Computed values

Formula, Case, Theory, Remark, Ground-state QTAIM charge of C [e], q_Bader(C) with the core hole (hole charge included) [e], Core-hole-induced increase in the adsorbate's Bader electron count (overestimates CT)
amorphous HfO2 with a surface OH density of 6.7 nm⁻², "C atom (bonded to 3 H and C) of intact adsorbed EtCOOH, coverage 0.84 per nm²", r2SCAN on r2SCAN+rVV10 geometries, "one small patch, and a learned potential made the glass", -0.03, -1.12, 0.10